Computed values

crystal; space group; case; functional; remark; result
zinc-blende GaAs; F-43m; P on Ga's site, with the pure elements as reservoirs; r2SCAN with HSE06 band edges; not checked against measurements; "E_form (E_F at midgap) 2.71 eV; favoured charge state with the Fermi energy at the middle of the band gap 1 e"
adsorbed CC(C)O on Ru(101̄5); -; -; r2SCAN+rVV10//rev-vdW-DF2; the same calculation in rev-vdW-DF2 missed its lab check; formation energy w.r.t. CH₄(g) + H₂O(g) + H₂(g) 4.08 eV
gaseous Ni(dmap)⁺; -; triplet, cation of: (1-dimethylamino-2-propoxo)nickel; ωB97X-D3(BJ); -; zero-point energy E_ZP 4.757 eV
amorphous InGaZnO4; -; "interstitial H (charge 0; as H on metal; nearest metals Zn at 1.7 Å, Zn at 2.0 Å, Ga at 2.7 Å, Zn at 2.9 Å and In at 3.2 Å)"; LAK on r2SCAN geometries; "not checked against measurements; a learned potential made the glass; this form is never the stable one in HSE06"; "RMS field spread σ_B of the whole In, Ga and H EPR hyperfine pattern about its center of gravity 16.7 mT; second-moment width √M_2 of the full In, Ga and H ESR hyperfine envelope omitting the nucleus with the largest share of M_2 5.6 mT; participation ratio P of the spin distribution (~170-atom cell, whole cell = 1) 0.037"
interstitial H in a stack of amorphous SiO₂ between Mo(110) electrodes with 1.8 more O per nm²; -; electrode side of interface 1, 3.8 Å from the interface, 8.9×10¹³ /cm²; r²SCAN; "one site in one model; includes a wider rearrangement of the stack; not checked against measurements"; defect formation energy at the electrode Fermi level, referenced to H₂ molecules 0.38 eV
clean AlN(11-20); -; reaction AlCH3(g) → AlCH3* (adsorption of a growth species), 1.07 nm² cell; RPBE//r2SCAN+rVV10; not checked against measurements; adsorption energy (negative if bound) -2.02 eV
first intermediate in the aqueous cleavage of the Si-Si bond of SiH2(OH)-SiH2OH (a cluster model of silicon) by HF; -; "3 further explicit waters, etchant at 1 mol/L, associative path; at this point: adduct"; ωB97M-V/SMD//B3LYP-D4; -; "WBI of the Si–Si bond to the leaving group 0.92; intrinsic atomic orbital (IAO) charge on the Si center 0.92 e; IAO charge q(Si) of the leaving atom 0.75 e; new-bond Si–F Wiberg index 0.32"
HfO₂ (polar orthorhombic, No. 29) doped with La and Ta on 3.12% and 3.12% of the cation sites respectively; -; zero pressure, one Hf₃₀LaTaO₆₄ SQS; HSE; not checked against measurements; "Hill average of the bulk modulus, K_H 210 GPa; shear modulus G (VRH) 113 GPa"
transfer of one hydrogen atom from HCOOH* to the surface, leaving HCOO*, on Mo(110) initially covered with 2.3 Cp rings/nm²; -; slab cell with a surface area of 1.75 nm²; harmonic transition-state theory on rev-vdW-DF2; "this method missed its lab check on clean surfaces' barriers; any barrier to entering the layer is left out"; log10 of the unblocked reaction probability per gas-surface encounter at 300 °C (no blocking by the layer) 0.0
As replacing Si at the (011) twin boundary in C54-phase TiSi₂; -; Γ = 1/1.13 atoms/nm², orthorhombic axes labelled so that a < b < c; r²SCAN; not checked against measurements; "change in Griffith work of interfacial separation per solute atom (Rice-Wang, negative if embrittling), solute kept at the site where cleavage finds it -0.81 eV; segregation-induced change in ideal work of fracture per unit area, solute staying at its as-cleaved site -0.11 J/m²; free surface segregation energy E_seg (bulk TiSi₂ substitutional reference, solute not moved from its as-cleaved site, exothermic negative) -0.82 eV"
native oxide of tungsten, modeled as amorphous WO₃ with 4.1 OH per nm²; -; "tetrakis(dimethylamido)hafnium adsorbed on a full inhibitor layer of (dimethylamino)trimethylsilane (bound by SiMe3(NMe2) + H* → SiC3H9* + C2H7N; 2.7 per nm²), in-plane cell area 1.46 nm²"; transition-state theory on r2SCAN+rVV10; "not checked against measurements; one patch of a glass that a learned potential made; with estimated vibrations"; decadic logarithm of the molecular desorption rate constant in s⁻¹ at 150 °C 12.4
intermediate local minimum on the potential energy surface of the gas-phase protolysis TiI₄ + N₂H₄ → Ti(NH₂NH)I₃ + HI; -; singlet state, with the old H-N and the new Ti-N as its only reacting bonds; ωB97M-V//ωB97X-D3(BJ); not checked against measurements; ΔH(298 K) relative to separated reactants -24.3 kJ/mol
Ga–N bond cleavage in Ga(OH)₂(H₂O)-NH₂ (a cluster model of GaN) by OH⁻ in aqueous solution; -; 3 extra explicit H2O, [etchant] = 1 M, hydrolysis pathway; r2SCAN-D4/SMD//B3LYP-D4; "this method missed its lab check; the change with temperature is unreliable; the metal has fewer neighbors than in many solids, so may react far more easily than its film; the metal may hold too few waters; ωB97M-V's barriers on metals are below measured ones"; common logarithm of the transition-state theory (TST) rate per bond per second in 1 molar etchant at 80 °C 11.6
Rh(111) with one Rh atom 2.2 Å below the surface replaced by Ni; -; -; BEEF-vdW on rescaled rev-vdW-DF2 geometries; the same calculation in rev-vdW-DF2 missed its lab check on pure metals; "ΔE_subst with ferromagnetic Ni(s) as source and Rh(s) as sink 0.15 eV; energy of segregation from the corresponding site 4.3 Å deep to this site (negative if favorable) -0.12 eV"
hexagonal gallium nitride; -; Mn_Ga–Va_Ga pair, spin state with total moment 2 μB for defect charge -1 and 3 μB for defect charge -2; r²SCAN; "the spin is unsure; may be a broken-symmetry spin state"; "configuration coordinate displacement ΔQ for the -1/-2 transition 1.22 amu^½ Å; max. atomic displacement, -1/-2 0.11 Å"
bare Co(0001) slab; -; "reaction Ru(EtCp)2 → C14H17Ru* + H* (by C-H scission; Ru(EtCp)2 = bis(ethylcyclopentadienyl)ruthenium) at a full inhibitor layer of ethanol (bound by EtOH → C2H5O* + ½ H2; 5.4 per nm²), less one molecule per cell,, 1.47 nm² supercell, gas pressure 10 Pa"; transition-state theory on optB88-vdW//r2SCAN+rVV10; "not checked against measurements; an unconfirmed saddle; assumes that the H is carried off; the reference layer relaxed to a lower form; with estimated vibrations"; "log10(r_net / s⁻¹) per site at 150 °C, competing reactions neglected -8.9; log10(r_net / s⁻¹) per site at 250 °C, competing reactions neglected -7.4; log10(r_net / s⁻¹) per site at 350 °C, competing reactions neglected -6.4"
reaction [In(H₂O)₆]³⁺ + CO₃²⁻ ⇌ [In(HCO₃)(OH)(H₂O)₄]⁺ + H₂O in aqueous solution; -; ligand, in any protonation state: carbonate; r2SCAN-D4/SMD//B3LYP-D4 with 12 explicit outer waters; "the same calculation in ωB97M-V/SMD missed its lab check; the method's mean absolute error on like measurements is 1.9 log units"; log10 K_assoc at T = 25 °C 12.6
bixbyite indium oxide; -; F_O–Fᵢ pair, charge +1, spin 1/2, about C1 symmetry, nucleus: In with 6 O at 2.09 to 2.22 Å, 2.09 Å from the atom with the most spin; DD-PBE0 on HSE06 geometries; the isotropic part lacks core polarization; "A_iso(¹¹⁵In) -286 MHz; anisotropic ¹¹⁵In hyperfine interaction constant b (A∥ = a + 2b) 5.95 MHz"
ligand exchange reaction [Co(H₂O)₆]²⁺ + CH₄N₂S → [Co(CH₄N₂S)(H₂O)₅]²⁺ + H₂O in water; -; ligand, in any protonation state: thiourea; PBE0-D3(BJ)/SMD//B3LYP-D4 with no outer waters; "the same calculation in ωB97M-V/SMD missed its lab check; the method's mean absolute error on like measurements is 8.8 log units"; log10 K_assoc at T = 25 °C 1.2
amorphous InGaZnO_x (In/Ga/Zn molar ratio 2/3/1); -; "In atom (neighbours O at 2.06, 2.17, 2.18, 2.27, 2.30 and 2.45 Å; nearest metal Zn at 2.99 Å; 5.89 Å from the defect) at an O vacancy (charge +1; the missing O was bonded to 2 In and 1 Ga; nearest metals In at 2.3 Å, In at 2.4 Å, Ga at 2.9 Å, In at 3.0 Å and Zn at 3.4 Å)"; r²SCAN; "not checked against measurements; a learned potential made the glass; it may ionize in a larger cell; this method's Ga and In couplings were 30 to 70% too small in two measured radicals; the isotropic part lacks core polarization; this form is never the stable one in HSE06"; "Fermi contact term for ¹¹⁵In 170 MHz; ¹¹⁵In hyperfine interaction along the principal axis of weakest coupling 169 MHz; intermediate-magnitude principal value of the ¹¹⁵In hyperfine tensor 169 MHz; strongest principal hyperfine coupling to the indium-115 nucleus 172 MHz"
electron-impact fragmentation of Ni(O₂CH)₂ gas into the positive ion Ni(O₂CH)⁺ and the negative ion O₂CH⁻; -; -; r2SCAN-D4//ωB97X-D3(BJ); "not checked against measurements; a ground state's spin is unsure"; reaction threshold energy from thermochemistry at 0 K 9.13 eV
rearranged configuration of F-bearing a-SiO₂ after F-for-O substitution (2.8 O nm⁻², 2 F per O); -; 1.45 nm² slab cell; HSE06//r2SCAN+rVV10; one patch of a glass that a learned potential made; change in the vacuum level from the unmodified surface, with potentials aligned deep in the slab 0.03 eV
amorphous In-Zn oxide (In:Zn = 1:1); -; "O atom (neighbours Zn at 1.93 Å (which has 3 O), In at 2.06 Å (5 O), Zn at 2.08 Å (4 O); 2.64 Å from the defect) at an O vacancy (charge +1; the missing O was bonded to 3 In and 1 Zn; nearest metals Zn at 1.8 Å, In at 2.1 Å, In at 2.1 Å, In at 2.9 Å and In at 3.1 Å)"; HSE06 on r2SCAN geometries; "a learned potential made the glass; it may ionize in a larger cell; this form is never the stable one in HSE06"; "l = 0 component of the spin population in the atom's PAW augmentation sphere 0.004 electrons; p spin population ρ_p inside the atom's PAW sphere 0.069 electrons"
near-interfacial H_i defect in an a-Al₂O₃/a-InGaZnO₄ stack; -; depth of 2.1 Å in amorphous InGaZnO₄ from interface 1, 1 O neighbor(s) in charge state +1, 1 Zn neighbor(s) in charge state -1; HSE; "one site in one model; one charge is only metastable; this method missed its lab check; includes rebonding"; "charge transition level above the a-InGaZnO₄ VBM for 0 → +1, at the fixed geometry of the initial charge state 0.09 eV; relaxation energy after the vertical transition from charge 0 to +1 6.00 eV; configuration coordinate displacement ΔQ for the +1/0 transition 12.9 amu^½ Å"